Computed values

[r2SCAN+rVV10] Ba2RhPtN in P4/mmm, tetragonal: DOS(E_F) (with SOC) = 0.12 per eV per atom
[r2SCAN] Hf2Zr2Ti3 in C2/m: DOS(E_F) (with SOC) = 1.11 per eV per atom, cohesive energy including spin-orbit coupling = 5.22 eV/atom
[r2SCAN] Hf2TiB2 in Immm, orthorhombic: DOS(E_F) (with SOC) = 0.35 per eV per atom, cohesive energy including spin-orbit coupling = 6.42 eV/atom
[r2SCAN+rVV10] Y4AgTe2Se in P2/m, monoclinic: DOS(E_F) (with SOC) = 0.58 per eV per atom